DFT results

AlAs<sub>3</sub>PSb<sub>3</sub> (#160)
functional: LDA
E<sub>form</sub>: 0.11 eV per atom

AuNi<sub>3</sub>Sr<sub>2</sub>Zn<sub>4</sub> (#38)
functional: MACE-MPA-0 (machine-learned potential)
E<sub>form</sub>: -0.26 eV per atom

AuAlSe2O8 (C2/m)
functional: PBEsol
E<sub>form</sub>: -0.99 eV per atom

LiTaTe<sub>2</sub> (#194)
functional: LDA
E<sub>form</sub>: -0.55 eV per atom

CdZn<sub>2</sub>Zr (#216)
functional: PET-OMAD-S (machine-learned potential)
E<sub>form</sub>: -0.07 eV per atom

La6As2Se3S (C2)
functional: r2SCAN+D4+SOC
remark: doubtful: it includes the strain energy of another functional's geometry
E<sub>form</sub>: -2.21 eV per atom

MgRh2B2 (I4/mmm)
functional: MACE-MPA-0 (machine-learned potential)
E<sub>form</sub>: -0.43 eV per atom

AlGa<sub>4</sub>InP<sub>6</sub> (#156)
functional: r²SCAN
E<sub>form</sub>: -0.52 eV per atom

Co<sub>4</sub>Fe (#87)
functional: SevenNet-0 (machine-learned potential)
E<sub>form</sub>: -0.05 eV per atom

AgPd<sub>4</sub>Y (#216)
functional: MS2
E<sub>form</sub>: -0.54 eV per atom

Mg3Mo2WRh6 (Cmmm)
functional: r²SCAN
E<sub>form</sub>: -0.33 eV per atom

N<sub>6</sub>Sc<sub>5</sub>Y (#164)
functional: HSE06
remark: doubtful: it includes the strain energy of another functional's geometry
E<sub>form</sub>: -2.06 eV per atom